We ran hybrid DFT (HSE06) on TlBaBr3 (Cmcm) and found that its calculated direct band gap is 4.66 eV, its calculated E<sub>g</sub>^SOC is 4.18 eV and its calculated E<sub>g</sub>^dir (with SOC) is 4.42 eV.
We ran hybrid DFT (HSE06) on CoSe (P-3m1) and found that its calculated direct band gap is 1.99 eV.
We ran hybrid DFT (HSE06) on Cs<sub>2</sub>RbRuCl<sub>6</sub> (Fm-3m, no. 225) and found that its calculated direct band gap is 2.21 eV.
We ran hybrid DFT (HSE06) on NpAm(PO<sub>4</sub>)<sub>2</sub> (P-1, no. 2) and found that its calculated direct band gap is 1.15 eV.
When KSeBr₃ (P2₁/m, no. 11) is calculated with hybrid DFT (HSE06), the calculated direct band gap is 2.89 eV and the calculated E<sub>g</sub>^SOC is 2.74 eV.
We ran hybrid DFT (HSE06) on Lu<sub>4</sub>Zr<sub>3</sub>O<sub>12</sub> (P-1, no. 2) and found that its calculated direct band gap is 5.91 eV, its calculated E<sub>g</sub>^SOC is 5.88 eV and its calculated E<sub>g</sub>^dir (with SOC) is 5.89 eV.
When AgMn<sub>2</sub>InS<sub>4</sub> (I-42m, no. 121) is calculated with hybrid DFT (HSE06), the calculated direct band gap is 2.64 eV.
When Co<sub>3</sub>Cr<sub>4</sub>(PO<sub>4</sub>)<sub>6</sub> (P-1, no. 2) is calculated with hybrid DFT (HSE06), the calculated direct band gap is 3.98 eV.
We ran hybrid DFT (HSE06) on Rb(O<sub>2</sub>)<sub>3</sub> (C2/c, no. 15) and found that its calculated direct band gap is 0.49 eV.
When C<sub>10</sub>H<sub>16</sub>Cl<sub>4</sub>Se (C2/c, no. 15) is calculated with hybrid DFT (HSE06), the calculated direct band gap is 4.73 eV and the calculated E<sub>g</sub>^SOC is 4.70 eV.
We ran hybrid DFT (HSE06) on NiRhTeO<sub>6</sub> (P4<sub>2</sub>nm, no. 102) and found that its calculated direct band gap is 1.57 eV.
We ran r2SCAN+rVV10 on CsBePaS<sub>4</sub> (P2<sub>1</sub>/m, no. 11) and found that its calculated direct band gap is 1.32 eV and its calculated E<sub>g</sub>^SOC is 1.13 eV.